Calculations on ThAl2BaO6 (P-1, no. 2) with r2SCAN meta-GGA yield a density of 5.55 g/cm³, an energy above competing phases of 194 meV/atom and a cohesive energy of 6.60 eV/atom.
With r2SCAN+rVV10, we obtain for MgBe2Te2Se (P3m1) a density of 4.39 g/cm³, an energy above competing phases of 38 meV/atom and a cohesive energy of 3.66 eV/atom.
With r2SCAN meta-GGA, we obtain for SiO2 (C2/m) a density of 2.32 g/cm³, an energy above competing phases of 26 meV/atom and a cohesive energy of 6.45 eV/atom. Experimentally, SiO2 (hexagonal) has a density of 2650 kg/m³ (298 K). Experimentally, SiO2 (phase not stated) has a cohesive energy of 445.8 kcal/mol, or 6.444 eV per atom (crystalline).
Calculations on the (01-15) surface of LiSn4Se8 (R-3m) with r2SCAN meta-GGA yield a surface energy of 0.24 J/m².